α-cristobalite SiO2(101) with 4.9 single silanols per nm², Y atom (bonded to 15 C, and to O of the surface) of intact adsorbed Y(EtCp)3, coverage 0.61 per nm² by PBEsol ΔSCF on r2SCAN+rVV10 geometries (remark: its lab check passed, but had no case like this; its calibration, in a metal, may not carry over; less sure for a transition metal in a compound) => Y 3d5/2 binding energy (referenced to the vacuum level of the adsorbate-free surface, calibrated to one measured line) 161.86 eV
bixbyite (Ia-3) Y2O3 with a hydroxylated (111) face carrying bridging OH at an areal density of 3.1 nm⁻², surface Y atom (bonded to 5 O, and to O of the adsorbate; 1.5 Å below the adsorbate-free surface's top heavy atom; one of 2 alike) beside reacted acetic acid (split into C2H3O2 (on Y) and H (on O)), coverage 0.52 per nm² by HSE06 ΔSCF on r2SCAN+rVV10 geometries (remark: its lab check passed, but had no case like this; its calibration, in a metal, may not carry over; other products may be lower; less sure for a transition metal in a compound) => Y 3d5/2 binding energy (referenced to the vacuum level of the adsorbate-free surface, calibrated to one measured line) 160.62 eV